Simulation summary

| compound | system | method | remark | net charge on the attacked Y by Bader partitioning [e] | QTAIM charge of the leaving O atom [e] | QTAIM charge of the molecule's N atom [e] | Bader charge q(H) of the transferred atom [e] |
|---|---|---|---|---|---|---|---|
| amorphous Y2Si2O7 | reaction Y-O + NH3 → Y-NH2 + H-O of one molecule with one Y-O bond, at one 2.26 Å bond picked for a low transition state and for a low product, with the attacked Y bonded to 8 O, and the leaving O to 1 Si and 2 Y at angles of 98° and 141° to the bond, at the transition state | r²SCAN+rVV10 | a learned potential made the glass; other bonds change too; the attacked bond doesn't fully break | 2.29 | -1.49 | -1.51 | 0.63 |